Simulation summary

Formula, Symmetry, Functional, Remark, Result
Zr₂AlSb₃ (zirconium aluminum antimonide), "P4̄m2, No. 115", r2SCAN, -, (ρλ)_max (worst transport axis) 137 ×10⁻¹⁶ Ω m²
RbTl₂ErBr₆ (rubidium thallium erbium bromide), "R3, No. 146", r2SCAN+rVV10, 4f levels left out, E_above_hull 38 meV/atom; crystallographic density D_x 5.07 g cm⁻³; energy of formation including the spin-orbit interaction -1.584 eV/atom
Ni₂PdSe₂ (nickel palladium selenide), "I4/mmm, No. 139", r2SCAN, -, average net Bader charge per Ni atom 0.40 e; average net Bader charge per Pd atom -0.07 e; average net Bader charge per Se atom -0.37 e
intermetallic Mg₇Zr, "Fm3̄m, No. 225", r2SCAN, -, ΔE_f 0.05 eV/atom
C₁₄H₂₀N₂O₁₀, "P1̄, No. 2", r2SCAN+rVV10, -, second-order elastic constant C24 -6.5 GPa; second-order elastic constant C25 -0.6 GPa; second-order elastic constant C26 11.8 GPa; second-order elastic constant C34 1.5 GPa; second-order elastic constant C35 -2.8 GPa; second-order elastic constant C36 -1.9 GPa
C₆H₇BrN₂O₂, "Fdd2, No. 43", r2SCAN+rVV10, -, ΔE_f -0.18 eV/atom
intermetallic Zr₂TaGa₂, "P4/mbm, No. 127", r2SCAN, -, calculated band gap with SOC 0.00 eV
La6Sn2CO, Fm-3m, r2SCAN, -, interband ε_2 at 0.5 eV 22; interband ε_2 at 0.75 eV 22; interband ε_2 at 1 eV 22; interband ε_2 at 1.25 eV 15; interband ε_2 at 1.5 eV 7.6; interband ε_2 at 2 eV 15
Sc₃Ag₄Si₄ (scandium silver silicide), "Immm, No. 71", r2SCAN, -, Ag-site V_zz -3.75 ×10²¹ V/m²; EFG asymmetry parameter η at the Ag site 0.12
Mg6InBi5, P-1, r2SCAN+rVV10, -, In-site V_zz -28.6 ×10²¹ V/m²; EFG asymmetry parameter η at the In site 0.84; unsigned quadrupole coupling constant (QCC) of In 534 MHz; maximum indium nuclear quadrupole resonance (NQR) frequency 83.8 MHz
CaCu5Si2, Immm, r2SCAN, -, interband ε_2 at 0.5 eV 40; interband ε_2 at 0.75 eV 41; interband ε_2 at 1 eV 28; interband ε_2 at 1.25 eV 18; interband ε_2 at 1.5 eV 16; interband ε_2 at 2 eV 11
intermetallic ScHf₅Co₆, "Immm, No. 71", r2SCAN, -, abs(m_spin) on Sc (SOC) 0.23 Bohr magnetons; abs(m_spin) on Hf (SOC) 0.21 Bohr magnetons; abs(m_spin) on Co (SOC) 1.37 Bohr magnetons; total spin magnetization with SOC 5.03 μB per formula unit
Y₃RhAl₃Ge₂ (yttrium rhodium aluminum germanide), "P6̄2m, No. 189", r2SCAN, "metallic, and in good metals electrons carry most of the heat", "κ_e (Wiedemann–Franz, 300 K) 17 W/m·K; Pugh's ductility index (B/G) 1.37; longitudinal sound velocity 5.94 km/s; transverse acoustic velocity 3.62 km/s; mean sound velocity v_m 4.00 km/s; Debye temperature 441 K; theoretical minimum κ_L 1.0 W/m·K"
intermetallic PtAuZn₂, "I4/mmm, No. 139", r2SCAN, -, shortest Au–Zn distance 2.73 angstrom; shortest Pt–Zn distance 2.73 angstrom
Ca₂TiMoO₆ (calcium titanium molybdenum oxide), "P1̄, No. 2", HSE06, -, largest magnitude of the magnetisation integrated over one Mo-centred atomic sphere 1.02 Bohr magnetons
double perovskite Ba2MnMoO6, Fm-3m, r2SCAN+U, -, number of 5p electrons per barium atom in filled states 5.9; Ba 5p-band center vs. VBM (occupied states) -11.58 eV; number of 3d electrons per manganese atom in filled states 5.2; Mn 3d-band center vs. VBM (occupied states) -2.26 eV; number of 4d electrons per molybdenum atom in filled states 3.3; Mo 4d-band center vs. VBM (occupied states) -5.10 eV